loss of one H atom from adsorbed CH3NH2 to the Ir(111) surface, leaving CH3NH* and H* | rev-vdW-DF2 (remark: this method missed its lab check) | reaction barrier measured from the adsorbed reactant: 1.21 eV | energy of the activated complex relative to the reactant in the gas phase: -0.32 eV
isolated neutral Ar–Lu atom pair, lowest electronic state found, classical scattering by the repulsive part of the potential, by centre-of-mass energy | scalar-relativistic Hartree-Fock (remark: not checked against measurements) | momentum-transfer cross section at 100 eV: 4.48 Å² | momentum-transfer cross section at 300 eV: 2.62 Å² | momentum-transfer cross section at 1000 eV: 1.36 Å² | momentum-transfer cross section at 3000 eV: 0.706 Å²
α-cristobalite SiO2(101) with 4.9 single silanols per nm², surface O atom (bonded to Si, and to Si of the adsorbate; 0.1 Å above the adsorbate-free surface's top heavy atom) beside the adsorbed product of the step O-SiMe2(NMe2)* + H → O-SiMe2* + HNMe2 (earlier: SiMe2(NMe2)2 binds at O-H and loses NMe2 as HNMe2), coverage 0.61 per nm² | r²SCAN+rVV10 (remark: the product may have lower forms) | d_O-Si: 1.61 Å | substrate–adsorbate bond distance d(O–Si): 1.64 Å
(001) MgO/CaO superlattice in the rock-salt structure, 2 and 2 cation planes in turn, stress-free, space group P4/nmm, pseudocubic axes a ≤ b | PBEsol on r²SCAN+rVV10 geometries (remark: not checked against measurements) | average a-axis dynamical effective charge of oxygen: -2.23 e | mean Born charge of oxygen in the b direction: -2.23 e | avg. O Born effective charge (BEC, cc component): -2.15 e
wurtzite AlN in P63mc, interstitial C | HSE (remark: a lower state may be missing; the host's gap may be too narrow; this method missed its lab check) | (0/-) defect level above the top of the valence band: 3.74 eV | (0/-) defect level below the bottom of the conduction band: 1.85 eV | (-/2-) defect level above the top of the valence band: 4.27 eV | (-/2-) defect level below the bottom of the conduction band: 1.33 eV
oxygen vacancy in amorphous gallium–zinc oxide (Ga:Zn atomic ratio 1:1), 162-atom sample no. 1, Fermi level at the conduction band minimum, against ½O2 | HSE06 (relaxed in HSE06) (remark: a learned potential made the glass; not checked against measurements) | formation energy at the most stable site in charge state +2: 3.01 eV | formation energy at the most stable site in charge state 0: 2.91 eV
gas-phase ion-pair formation e⁻ + GeH3Me → GeH2Me⁺ + H⁻ + e⁻ | B2GP-PLYP-D3(BJ)//ωB97X-D3(BJ) (remark: not checked against measurements) | minimum energy thermochemically required for the reaction at 0 K: 10.27 eV
CH4 adsorbed on bare wurtzite ZnO(10-10), coverage 0.75 per nm², intact | r²SCAN+rVV10 | d_min(C_ads···Zn_surf), nonbonded: 2.72 Å | largest C-H bond length change upon adsorption: 0.009 Å
the gas-phase reaction [InMe2I]2 → 2 InMe2I | a collision-limit estimate on r²SCAN-D4//PBE0-D3(BJ) (remark: not checked against measurements) | upper-bound log10 k(p→∞) at 200 °C, with k in s⁻¹: 6.5 | upper-bound log10 k(p→∞) at 300 °C, with k in s⁻¹: 8.7 | upper-bound log10 k(p→∞) at 400 °C, with k in s⁻¹: 10.3
one Mg atom on a perfect, vacancy-free 1T-PtSe2 ML sheet (freestanding) | RPBE on r²SCAN+rVV10 geometries (remark: not checked against measurements; may not be converged; a trap on the path costs more to leave) | Eb for penetration through the sheet, from the landing site: 1.02 eV
dissociative attachment of a free electron to SeBr3 (gas phase, products SeBr2⁻ and Br) | CCSD(T)//ωB97X-D3(BJ) (remark: not checked against measurements) | minimum energy thermochemically required for the reaction at 0 K: -1.87 eV
gas-phase dissociative electron attachment e⁻ + Al(iBu)Cl2 → AlCl2 + iBu⁻ | B2GP-PLYP-D3(BJ)//ωB97X-D3(BJ) (remark: not checked against measurements) | minimum energy thermochemically required for the reaction at 0 K: 3.37 eV
clean Si(001)-2×1, with its top layer of Sb, reaction Al (adatom) + Sb (top layer) → Al (top layer) + Sb (adatom) (incorporation of an adatom), 2.36 nm² cell | r²SCAN+rVV10 | Hirshfeld charge of the Al atom (as an adatom): 0.15 e | Hirshfeld charge of the Al atom (in the top layer): 0.13 e
TS of the silylation Al(CH3)2Cl(g) + SiH2Cl2(g) → Al(SiHCl2)(CH3)2(g) + HCl(g), singlet path | ωB97X-D3(BJ) | length of the forming H–Cl bond: 1.42 Å | Mayer bond order (MBO) of the H–Cl bond being formed: 0.62
Co(0001) under 3% of biaxial compression | RPBE | work function φ: 4.90 eV
gas-phase reaction SiF3(NEtMe) → SiHF3 + MeN=CHMe | r²SCAN-D4//PBE0-D3(BJ) (remark: not checked against measurements) | reaction enthalpy at 298 K: 149.5 kJ/mol